CdZn2S3 (Cc, no. 9), (010) face, slab thickness = 5.9 Å by DFT-r2SCAN => mean nearest-neighbor separation 2.305 Å, geometric slab thickness excluding atomic radii 4.068 Å, closest atom–atom distance 2.245 Å
TlGaF6 (R-3, no. 148), Si replacing Ga (Si(Ga)), site fraction 1/4 by DFT-PBEsol => energy of substitution -2.83 eV
YMn2Ga4 (I4/mmm, no. 139) by PET-OMat-S (machine-learned potential) => volume 16.0 Å³ per atom
CrPd14Ga (P4/mmm, no. 123), neutral Pd vacancy (V(Pd)) (site 2 of 5), 32 atoms per supercell by DFT-r2SCAN => density of states N(E) averaged over approximately E_F ± 0.4 eV 1.188 states/eV per atom, electron spin polarization in an energy window around E_F 22.12 %, maximum site-projected spin moment 3.458 Bohr magnetons